Task: estimate the optPBE-vdW result for TaWNiAl₅ [#25].
Answer: near-Fermi-level density of states (DOS, window half-width ≈ 0.2 eV) 0.489 states/eV per atom